{"compound": "Al3AsPSb", "space_group": "C2221", "method": "PBEsol+D3", "remark": "doubtful: it includes the strain energy of another functional's geometry", "E_form [eV per atom]": -0.3}